DFT results

A neutral O interstitial in InGaSeTe (P3m1) (36-atom cell) was studied in MGGAC, where its calculated widest gap near the Fermi level equals 0.954 eV and its calculated gap between filled and empty levels equals 0.954 eV. Within rVV10, niobium-site vanadium in Nb₃Ga₂C (#213) (1 of 12 replaced) is found to have a substitution energy of 0.3 eV. Within r²SCAN, the (110) surface plane of dipotassium hexafluoronickelate (#225) (5.7 Å slab) is found to have an electron affinity of 5.9 eV. Within PBEsol, Ga₆N₅Sb (#6) is found to have a density of states within about 0.4 eV of the Fermi level of 0.126 states/eV per atom. Within PBEsol, Hf₂Bi (#139) is found to have a density of states within about 0.4 eV of the Fermi level of 0.772 states/eV per atom. Within PBEsol, Zn substituting for Ga in GaNbO4 (C2/m) (25% Zn) is found to have a net spin moment of the cell of 0.987 μB and a largest spin moment on one atom of 0.206 μB. Within SCAN+rVV10, the (100) surface of BaAg3Sb2 (C2/m) (7.9 Å film) is found to have a work function of 3.6 eV. Vanadium-site niobium (site 1 of 2) in V₅RuGa₂ (#115) (1 of 20 replaced) was studied in PET-OMat-S (machine-learned potential), where its substitution energy equals 0.4 eV. Within PBEsol, F substituting for O (next to 2 Mn and 1 Pd) in a sheet of MnPdO4 (1 in 24) (remark: not the ground state; doubtful) is found to have a calculated widest gap near the Fermi level of 0.696 eV. Within PBEsol, HfAgGe₂ (#129) is found to have a density of states within about 0.4 eV of the Fermi level of 0.393 states/eV per atom. Within r2SCAN+SOC, Pd substituting for Al in A15 Mo3Al (Pm-3n) (1 in 8) is found to have a substitution energy of 1.6 eV. ordered ScAs₀.₅Sb₀.₅ (#123) was studied in rMS-RPBEl (remark: doubtful: it includes the strain energy of another functional's geometry), where its energy of formation equals -1.1 eV/atom.